DFT results

[PBEsol] ordered Ba₀.₈Ca₀.₂O (I4/m): formation energy = -2.64 eV per atom
[r²SCAN] TcAuF6 (R-3) (remark: doubtful: the average over energy may be far from the value at the Fermi level itself, and can even change the other way): density of electronic states g(E) within roughly 0.2 eV on either side of the Fermi level = 1.449 states/eV per atom